DFT results

We ran r2SCAN+rVV10 on La4YSe5 [I4/m] and found that its interband ε2 (0.5 eV) is 19, its interband ε2 (0.75 eV) is 6.5, its interband ε2 (1 eV) is 3.4, its interband ε2 (1.25 eV) is 2.6, its interband ε2 (1.5 eV) is 2.4 and its interband ε2 (2 eV) is 2.3.
When Cs2CuFe3F12 [P-1] is calculated with HSE, the sizes of the largest moments within atomic spheres (Fe) is 4.10 μB, the sizes of the largest moments within atomic spheres (Cu) is 0.82 μB and the sizes of the largest moments within atomic spheres (F) is 0.12 μB.